Calculated properties

Q: What does r2SCAN give for trigonal Cs$_3$TlTe$_2$O$_8$ (P$\bar{3}$m1)?
A: The average Bader charge of Cs is 0.89 e, the average Bader charge of Tl is 0.88 e, the average Bader charge of Te is 3.08 e and the average Bader charge of O is -1.21 e.

Q: What does r2SCAN give for orthorhombic Y$_2$CoPdGe$_4$ (Amm2)?
A: The average Bader charge of Y is 1.73 e, the average Bader charge of Co is -0.53 e, the average Bader charge of Pd is -1.01 e and the average Bader charge of Ge is -0.48 e.

Q: What does r2SCAN give for Sc2PtZn3 (Fmmm)?
A: The average Bader charge of Sc is 1.58 e, the average Bader charge of Pt is -1.77 e and the average Bader charge of Zn is -0.46 e.

Q: What does r2SCAN give for tetragonal HfTiMnCo (P4mm)?
A: The average Bader charge of Hf is 1.21 e, the average Bader charge of Ti is 1.24 e, the average Bader charge of Mn is -1.17 e and the average Bader charge of Co is -1.29 e.

Task: estimate the r2SCAN result for monoclinic Rb$_2$Zn$_2$OS$_2$ (C2/m).
Answer: average Bader charge of Rb 0.81 e, average Bader charge of Zn 1.02 e, average Bader charge of O -1.35 e and average Bader charge of S -1.16 e

Task: estimate the r2SCAN result for cubic Ni$_4$PdAu (F$\bar{4}$3m).
Answer: average Bader charge of Ni 0.10 e, average Bader charge of Pd -0.10 e and average Bader charge of Au -0.32 e

Q: What does r2SCAN give for hexagonal Zr$_6$MnSi$_2$ (P$\bar{6}$2m)?
A: The average Bader charge of Zr is 0.99 e, the average Bader charge of Mn is -1.95 e and the average Bader charge of Si is -2.01 e.

Task: estimate the r2SCAN result for Li3BiO3 (P-1).
Answer: average Bader charge of Li 0.89 e, average Bader charge of Bi 1.63 e and average Bader charge of O -1.43 e

Task: estimate the r2SCAN+U result for monoclinic Fr$_2$PuO$_2$Br$_4$ (P2$_1$/c).
Answer: average Bader charge of Fr 0.89 e, average Bader charge of Pu 2.50 e, average Bader charge of O -0.80 e and average Bader charge of Br -0.67 e

Q: What does r2SCAN give for Y8Sc (I4/mmm)?
A: The average Bader charge of Y is 0.06 e and the average Bader charge of Sc is -0.24 e.

Q: What does r2SCAN+U give for C-type CrP$_3$O$_9$ (Cc)?
A: The average Bader charge of Cr is 2.04 e, the average Bader charge of P is 3.91 e and the average Bader charge of O is -1.53 e.

Q: What does r2SCAN give for orthorhombic Pd$_3$GeBi$_2$ (Cmc2$_1$)?
A: The average Bader charge of Pd is -0.38 e, the average Bader charge of Ge is 0.32 e and the average Bader charge of Bi is 0.41 e.

Task: estimate the r2SCAN+rVV10 result for orthorhombic PNF$_2$ (Cmc2$_1$).
Answer: average Bader charge of P 3.84 e, average Bader charge of N -2.19 e and average Bader charge of F -0.83 e

Q: What does r2SCAN give for rhombohedral Sr$_3$PdPt$_8$ (R$\bar{3}$m)?
A: The average Bader charge of Sr is 1.41 e, the average Bader charge of Pd is -0.37 e and the average Bader charge of Pt is -0.48 e.

Task: estimate the r2SCAN result for rhombohedral RbRa$_2$IO$_6$ (R$\bar{3}$).
Answer: average Bader charge of Rb 0.84 e, average Bader charge of Ra 1.66 e, average Bader charge of I 3.60 e and average Bader charge of O -1.30 e

Task: estimate the r2SCAN result for tetragonal Sr$_2$AuZn$_4$Ge$_3$ (P$\bar{4}$m2).
Answer: average Bader charge of Sr 1.39 e, average Bader charge of Au -0.92 e, average Bader charge of Zn 0.12 e and average Bader charge of Ge -0.78 e

Q: What does r2SCAN+rVV10 give for hexagonal La$_5$AgBi$_3$ (P6$_3$/mcm)?
A: The average Bader charge of La is 1.15 e, the average Bader charge of Ag is -0.92 e and the average Bader charge of Bi is -1.62 e.

Task: estimate the r2SCAN+U result for monoclinic NaCuOsO$_5$ (C2/c).
Answer: average Bader charge of Na 0.91 e, average Bader charge of Cu 1.07 e, average Bader charge of Os 2.87 e and average Bader charge of O -0.97 e

Task: estimate the r2SCAN+rVV10 result for C14H26AuF6N10Ni2O4P (P-1).
Answer: average Bader charge of H 0.19 e and average Bader charge of F -0.83 e

Q: What does r2SCAN give for rhombohedral La$_3$Ni$_2$Ir$_7$ (R$\bar{3}$m)?
A: The average Bader charge of La is 1.55 e, the average Bader charge of Ni is 0.07 e and the average Bader charge of Ir is -0.69 e.

Q: What does r2SCAN+rVV10 give for orthorhombic Tl$_3$NbSe$_2$S$_2$ (Fmm2)?
A: The average Bader charge of Tl is 0.59 e, the average Bader charge of Nb is 1.79 e, the average Bader charge of Se is -0.87 e and the average Bader charge of S is -0.91 e.

Task: estimate the r2SCAN+U result for monoclinic AgCuScF$_6$ (C2/c).
Answer: average Bader charge of Ag 0.84 e, average Bader charge of Cu 1.43 e, average Bader charge of Sc 2.24 e and average Bader charge of F -0.75 e

Task: estimate the r2SCAN+U result for Li4Mn3Fe(BO3)4 (P1).
Answer: average Bader charge of Li 0.90 e, average Bader charge of Mn 1.52 e, average Bader charge of Fe 1.46 e, average Bader charge of B 2.41 e and average Bader charge of O -1.60 e

Q: What does r2SCAN give for rhombohedral YCo$_2$Ni (R$\bar{3}$m)?
A: The average Bader charge of Y is 1.55 e, the average Bader charge of Co is -0.47 e and the average Bader charge of Ni is -0.61 e.